Calculated properties

| formula | symmetry | method | largest Pockels coefficient [pm/V] | largest n3r [pm/V] | largest n3r over the permittivity along the field [pm/V] |
|---|---|---|---|---|---|
| ordered Mg0.5Cd0.5Te | Pmn2_1 | r²SCAN and r²SCAN+rVV10 | 4.06 | 60.3 | 6.83 |